DFT results

With r²SCAN, we obtain for the tantalum niobium nitride TaNb₆N₇ in R3̄, #148 (P = 9 GPa) a density of states within about 0.4 eV of the Fermi level of 0.388 states/eV per atom.
Calculations on GeSi2O6 in C2 (+3% uniaxial strain along [100]) with PET-OMat-S (machine-learned potential) yield a lowest optical phonon at the zone centre (negative if imaginary) of 113.7 cm⁻¹.
Calculations on Cs2CdPbCl6 in Fm-3m with PET-MAD-S 1.6 (machine-learned potential) (remark: without LO-TO splitting) yield a highest zone-center phonon of 284 cm⁻¹.
Calculations on the scandium gallium zinc oxide ScGaZnO₄ in R3m, #160 with GGA-PBEsol yield a theoretical band gap of 2.35 eV.
With PET-OMat-S (machine-learned potential), we obtain for the Y-Pd-Zn-Sn compound Y₂PdZnSn₄ in P4/mmm, #123 a lowest optical phonon at the zone centre (negative if imaginary) of 43.06 cm⁻¹.
With PBE+U, we obtain for the europium zinc germanide Eu₃Zn₆Ge₂ in Im3̄m, #229 a magnetic moment of 1.98 μB per atom.
Calculations on SiSn in Pmma, #51 with WC (remark: without LO-TO splitting) yield a highest zone-center phonon of 410 cm⁻¹.
Calculations on the molybdenum ruthenium nitride Mo₂RuN₃ in Cmc2₁, #36 with GGA-PBEsol yield a density of 9.518 g/cm³, a mean distance to the nearest neighbour of 2.089 Å, a lattice constant a of 2.853 Å, a lattice constant b of 14.84 Å, a lattice constant c of 5.521 Å and a mean distance from the Ru site to its 6 nearest neighbours of 2.141 Å.
With CHGNet 0.3.0 (machine-learned potential), we obtain for a two-dimensional structure of Bi₂Se₂Te (under an in-plane biaxial strain of -1.6%) a lowest optical phonon at the zone centre (negative if imaginary) of 11.13 cm⁻¹.
Calculations on the scandium gallium oxide ScGaO₃ in C2/m, #12 (ε_biax = -1.2% in the (010) plane) with GGA-PBE yield a longest distance from Ga to its first shell of neighbours of 1.885 Å and a strain normal to the (010) plane of 0.741 %.
With GGA-PBEsol, we obtain for Ba₂Fe₄P₃Br₃ in Amm2, #38 (under uniaxial strain of -3% in the [100] direction) a volume of 21.9 Å³ per atom.
Calculations on the titanium niobium carbide Ti₂Nb₄C₃ in P3̄m1, #164 with r²SCAN yield a volume of 14.0 Å³ per atom.
Calculations on Pt with GGA-PBE yield a density of states within about 0.2 eV of the Fermi level of 1.894 states/eV per atom and a mean Fermi velocity of 4.014 10⁵ m/s.
With LDA, we obtain for FeCoPt in C2/m (+3% biaxial strain in the (100) plane) a theoretical band gap of 0.00 eV.
Calculations on Mo3Fe3Sn2 in Amm2 (+2.4% uniaxial strain along [001], other dimensions held) with GGA-PBEsol yield a magnetic moment of 0.88 μB per atom.
Calculations on kieserite-type MgH₂SeO₅ with r²SCAN (remark: without LO-TO splitting) yield a highest zone-center phonon of 3304 cm⁻¹.